{"compound": "As2Cs4Zn", "space_group": "R-3m, rhombohedral", "method": "PET-OMat-S (machine-learned potential)", "heat of formation [eV per atom]": -0.45}